compound  symmetry  functional  G [GPa]  Young modulus [GPa]
In2AlBi3  I-4m2  r2SCAN+rVV10  19  50
Al2Si2O7  C2/c  r2SCAN+rVV10  88  221
Pd5AlP  P4/mmm  r2SCAN meta-GGA  71  189
ZrPt2Cu  Pmmn  r2SCAN meta-GGA  71  190
ScHf3Si4  Pm  r2SCAN meta-GGA  89  221
MnNi6As  P4/mmm  r2SCAN meta-GGA  88  228
Sc2GeSe  I41/amd  r2SCAN meta-GGA  55  134
titanium(III) oxyfluoride  P4/mmm  r2SCAN+rVV10  105  270
Y3Se4  Cmmm  r2SCAN meta-GGA  38  94
Ag2Au8In  C2/m  r2SCAN meta-GGA  22  62
Fe3Zn10  Fmm2  r2SCAN meta-GGA  52  135
GaAlSb2  P-4m2  r2SCAN+rVV10  33  84
calcite-type vanadium borate  -  r2SCAN+U  96  250
barium perchlorate  Fddd  r2SCAN+rVV10  18  49
IrGa2  Fm-3m  r2SCAN+rVV10  29  81
CuCd2GaS4  Cm  r2SCAN meta-GGA  23  61